Simulation summary

Co3MnSi4 (R3) by r2SCAN => magnetisation 0.27 T, spin polarisation at Fermi level 40 %
CeTh5S6 (C2/m) by r2SCAN => magnetisation 0.038 T, spin polarisation at Fermi level 10 %